First-principles data

When [WO₂(C₃H₃O₄)₂(H₂O)] in aqueous solution (distorted octahedral, singlet, ligand bound by 3 carboxyl O, protonated at carboxyl O ×2; ligand, in any protonation state: malonate) is calculated with B3LYP-D4/C-PCM with no outer waters, the minimum W–O_carboxyl bond distance is 1.962 Å, the max r(W–O) for bound carboxyl O is 2.247 Å, the W–O(oxo) bond distance is 1.727 Å and the length of the W–O(aqua) bond is 2.317 Å.